{"compound": "hydroxylated (101) surface of α-cristobalite SiO₂, 4.9 OH nm⁻², all single silanols", "system": "reaction O-Ru(C5H5)* + N2H4 → O-Ru(NHNH2)* + CpH (co-reactant's ligand exchange; following O-H* + RuCp2 → O-Ru(C5H5)* + CpH; the grafted Ru is bonded to one O and one OH of the surface), 1.63 nm² surface cell", "method": "r²SCAN+rVV10", "remark": "this method missed its lab check on barriers; a spin crossing wasn't calculated", "forward reaction barrier from the adsorbed state [eV]": 1.29, "TS energy vs. separated reactants [eV]": -0.31, "reverse activation energy from an intermediate [eV]": 0.64, "energetic span δE, max(Ej − Ei) with state j after state i, desorption included [eV]": 4.01}